Simulation summary

Task: estimate the BEEF-vdW on rev-vdW-DF2 geometries result for an ordered monolayer of the amine C18H39N (R-NH2 → RNH2*, R = octadecyl) on bare Cu2O(111) (remark: this kind of calculation missed its lab check; a non-stoichiometric surface may be more stable; at one density or more, not every molecule is bonded to the surface; at one density or more, includes a rearrangement of the surface).
Answer: more stable of the coverages 3.23 and 4.84 by energy per molecule 3.23 molecules/nm²

Task: estimate the BEEF-vdW on rev-vdW-DF2 geometries result for an ordered monolayer of the sulfonic acid C12H26O3S (R-SO3H → RSO3* + ½ H2, R = dodecyl) on bare Ru(0001) surface (remark: this kind of calculation missed its lab check).
Answer: optimal packing density among 3.17, 3.97 and 4.54 (lowest energy per molecule) 3.97 molecules/nm²

Q: What does optB88-vdW on rev-vdW-DF2 geometries give for an ordered monolayer of the carboxylic acid C11H5F17O2 (R-COOH → RCOO* + H*, R = 1H,1H,2H,2H-perfluorodecyl, H* on a surface anion) on adsorbate-free monoclinic HfO2(-111) surface (remark: this kind of calculation missed its lab check)?
A: The more stable of the coverages 2.29 and 3.44 by energy per molecule is 2.29 molecules/nm².

Q: What does r²SCAN+rVV10 on rev-vdW-DF2 geometries give for an ordered monolayer of the phosphonic acid C12H27O3P (R-PO(OH)2 → RPO3H* + ½ H2, R = dodecyl) on bare Au(111) surface (remark: this kind of calculation missed its lab check; without the herringbone reconstruction)?
A: The optimal packing density among 3.43, 3.92 and 4.58 (lowest energy per molecule) is 4.58 molecules/nm².

Task: estimate the rev-vdW-DF2 result for an ordered monolayer of the sulfonic acid C4H10O3S (R-SO3H → RSO3* + ½ H2, R = butyl) on bare Cu(111) surface (remark: this kind of calculation missed its lab check).
Answer: optimal packing density among 3.64, 4.55 and 5.21 (lowest energy per molecule) 4.55 molecules/nm²

Task: estimate the r²SCAN+rVV10 on rev-vdW-DF2 geometries result for an ordered monolayer of the alcohol C18H38O (R-OH → RO* + ½ H2, R = octadecyl) on bare Mo(110) (remark: this kind of calculation missed its lab check).
Answer: optimal packing density among 3.58, 4.09 and 4.77 (lowest energy per molecule) 3.58 molecules/nm²

Task: estimate the BEEF-vdW on rev-vdW-DF2 geometries result for an ordered monolayer of the phosphonic acid C12H24F3O3P (R-PO(OH)2 → RPO3H* + ½ H2, R = 12,12,12-trifluorododecyl) on bare W(110) surface (remark: this kind of calculation missed its lab check).
Answer: optimal packing density among 3.54, 4.04 and 4.72 (lowest energy per molecule) 3.54 molecules/nm²

Q: What does BEEF-vdW on rev-vdW-DF2 geometries give for an ordered monolayer of the phosphonic acid C8H19O3P (R-PO(OH)2 → RPO3H* + H*, R = octyl, H* on a surface anion) on bare wurtzite ZnO(10-10) (remark: this kind of calculation missed its lab check; at one density or more, a proton has passed between the heads, so the equation gives their average form; at one density or more, protons moved, so the layer isn't quite the equation's product)?
A: The optimal packing density among 2.39, 2.98 and 3.98 (lowest energy per molecule) is 2.98 molecules/nm².

Task: estimate the BEEF-vdW on rev-vdW-DF2 geometries result for an ordered monolayer of the phosphonic acid C18H39O3P (R-PO(OH)2 → RPO3H* + ½ H2, R = octadecyl) on bare Ta(110) surface (remark: this kind of calculation missed its lab check).
Answer: optimal packing density among 3.72, 4.35 and 5.21 (lowest energy per molecule) 4.35 molecules/nm²

Q: What does r²SCAN+rVV10 on rev-vdW-DF2 geometries give for an ordered monolayer of the thiol C4H10S (R-SH → RS* + H*, R = butyl, H* on a surface anion) on bare anatase TiO2(101) (remark: this kind of calculation missed its lab check; at one density or more, protons moved, so the layer isn't quite the equation's product)?
A: The optimal packing density among 2.58, 3.45 and 5.17 (lowest energy per molecule) is 2.58 molecules/nm².

Q: What does BEEF-vdW on rev-vdW-DF2 geometries give for an ordered monolayer of the alcohol C8H18O (R-OH → RO* + H*, R = octyl, H* on a surface anion) on adsorbate-free monoclinic WO3(001) surface (remark: this kind of calculation missed its lab check; at one density or more, protons moved, so the layer isn't quite the equation's product)?
A: The more stable of the coverages 1.84 and 3.69 by energy per molecule is 1.84 molecules/nm².

Task: estimate the BEEF-vdW on rev-vdW-DF2 geometries result for an ordered monolayer of the amine C12H27N (R-NH2 → RNH2*, R = dodecyl) on clean alpha-Al2O3 (0001) (remark: this kind of calculation missed its lab check).
Answer: optimal packing density among 2.56, 3.41 and 5.11 (lowest energy per molecule) 2.56 molecules/nm²